Computed values

## rock salt Al0.75Sc0.25N with P on 2.08% of the anion sites, 0 GPa, Al$_{36}$Sc$_{12}$PN$_{47}$ quasirandom supercell, single configuration
r2SCAN+rVV10 results
remark: the same calculation in HSE06 missed its lab check
theoretical E$_{g}$ (counting any defect levels): 1.95 eV

## Ge(100)-(2×1) with one OH and one H per dimer, all OH on the same side of the dimer row, reaction O-H* + Zr(NMe2)4 → O-Zr(NMe2)3* + HNMe2 (first ligand exchange), lateral cell area of 1.28 nm²
r2SCAN+rVV10 results
Zr-O bond length of the newly formed bond in the product: 2.00 Å

## reaction MoH2Cp2* + H* → MoHCp2* + H2* on Si-terminated Mo5Si3(110)
rev-vdW-DF2 results
remark: this method missed its lab check; a lower path, on which other bonds change too, may exist
energy barrier measured from the isolated adsorbed reactants: 1.69 eV

## alpha-Al2O3 (R-3c), Mg on Al's site next to N on O's site, charge 0, spin 1, about C1 symmetry, nucleus: N with 3 Al at 1.91 to 2.25 Å and 1 Mg at 2.30 Å, part of the defect and with the most spin
DD-PBE0 on HSE06 geometries results
isotropic hyperfine parameter A$_{iso}$ of ¹⁴N: 15.5 MHz
dipolar hyperfine coupling T of ¹⁴N (A∥ = A$_{iso}$ + 2T): -20.6 MHz
quadrupolar coupling constant C$_{Q}$ for nitrogen-14: -6.47 MHz
Voronoi spin population of the atom: 1.629 electrons